{"formula": "HfTi2Fe3", "sg": "P4/mmm", "xc": "r²SCAN", "formation enthalpy [eV atom⁻¹]": -0.2}
{"formula": "Ba3Al3As5", "sg": "R-3c", "xc": "r2SCAN+rVV10", "formation enthalpy [eV atom⁻¹]": -1.1}
{"formula": "ordered BaTe0.5Se0.5", "sg": "P4/mmm, tetragonal", "xc": "r2SCAN+rVV10", "formation enthalpy [eV atom⁻¹]": -2.2}
{"formula": "IrMg4Pd2", "sg": "R-3m, rhombohedral", "xc": "r²SCAN", "formation enthalpy [eV atom⁻¹]": -0.5}
{"formula": "Y2HfZrN4", "sg": "P2/m", "xc": "r²SCAN", "formation enthalpy [eV atom⁻¹]": -2.0}
{"formula": "Mg3Ni", "sg": "P4_2/mnm, tetragonal", "xc": "r²SCAN", "formation enthalpy [eV atom⁻¹]": -0.1}
{"formula": "CaCl2O2Pb2", "sg": "C2/m, monoclinic", "xc": "r2SCAN+rVV10", "formation enthalpy [eV atom⁻¹]": -2.0}
{"formula": "AgCeRaSe3", "sg": "Cmcm, orthorhombic", "xc": "r2SCAN+rVV10", "formation enthalpy [eV atom⁻¹]": -1.8}
{"formula": "Ni6Pt5Ru", "sg": "Immm, orthorhombic", "xc": "r²SCAN", "formation enthalpy [eV atom⁻¹]": -0.1}
{"formula": "FeH6LiRb2", "sg": "P-3m1, trigonal", "xc": "r²SCAN", "formation enthalpy [eV atom⁻¹]": -0.3}
{"formula": "B2F8V", "sg": "C2/c, monoclinic", "xc": "r2SCAN+U", "formation enthalpy [eV atom⁻¹]": -3.1}
{"formula": "Bi2PtIrO8", "sg": "P2/m", "xc": "r²SCAN", "formation enthalpy [eV atom⁻¹]": -0.9}
{"formula": "HI3Rb4", "sg": "P2/c, monoclinic", "xc": "r2SCAN+rVV10", "formation enthalpy [eV atom⁻¹]": -1.3}
{"formula": "Ba2PdCuN", "sg": "P4/mmm", "xc": "r²SCAN", "formation enthalpy [eV atom⁻¹]": -0.4}
{"formula": "Ac5As2O10Cl", "sg": "C2/m", "xc": "r²SCAN", "formation enthalpy [eV atom⁻¹]": -3.1}
{"formula": "Ba3S7Zr2", "sg": "Cmmm, orthorhombic", "xc": "r2SCAN+rVV10", "formation enthalpy [eV atom⁻¹]": -2.1}